First-principles data

## H-passivated Si(111) (one H per top Si) after 5.2 per nm² of H-to-Cl exchange, one impact of a neutral 50 eV Ar atom, polar angle 0°, aim 0.1 Å from highest Si, trajectory clearing H at 1.5 Å above the top by 0.10 Å and Si at the top by 0.10 Å, T_slab = 0 K, depth origin at the host's highest atom, positive downward
r2SCAN molecular dynamics results
remark: one trajectory, not a mean
gain in potential energy (at 23.6 fs): 8.89 eV
gain in potential energy (at 31 fs): 11.84 eV
gain in potential energy (at 148.6 fs): 18.18 eV
gain in potential energy (at 249.8 fs): 14.80 eV
gain in potential energy (at 311.4 fs): 13.47 eV
gain in potential energy (at 390.6 fs): 12.94 eV

## HfSiO4 (I41/amd, no. 141), manganese dopant on a hafnium site, charge -2, spin 5/2, about D2d symmetry, nucleus: O with 1 Si at 1.60 Å, 1 Hf at 2.15 Å and 1 Mn at 2.17 Å, 2.17 Å from the atom with the most spin, mean of 4 alike
HSE06 results
isotropic ¹⁷O hyperfine coupling a: -8.44 MHz
axial ¹⁷O hyperfine coupling b (A∥ = a + 2b): -1.11 MHz
quadrupole coupling eQVzz/h of ¹⁷O: -2.71 MHz
field-gradient asymmetry η: 0.78
net spin on the atom (in its Voronoi cell): 0.038 electrons
net s spin on the atom (in its PAW sphere): 0.004 electrons

## gaseous ReO2(NMe2), name: (dimethylamido)dioxorhenium
binary-encounter-Bethe (BEB) theory on G0W0 levels//ωB97X-D3(BJ) results
remark: not checked against measurements
electron-impact ionization rate coefficient (Maxwellian electrons, kT = 2 eV): 4.9e-16 m³/s
electron-impact ionization rate coefficient (Maxwellian electrons, kT = 3 eV): 3.5e-15 m³/s
electron-impact ionization rate coefficient (Maxwellian electrons, kT = 5 eV): 2.1e-14 m³/s
electron-impact ionization rate coefficient (Maxwellian electrons, kT = 10 eV): 1.1e-13 m³/s

## zircon (ZrSiO4), complex of interstitial hydrogen and a fluorine dopant on an oxygen site, charge -1, spin 1/2, about C1 symmetry, nucleus: O with 1 Si at 1.61 Å and 2 Zr at 2.20 to 2.23 Å, 2.23 Å from the atom with the most spin
HSE06 results
remark: the sign means little, as η is near 1
quadrupole coupling eQVzz/h of ¹⁷O: -2.67 MHz
field-gradient asymmetry η: 0.96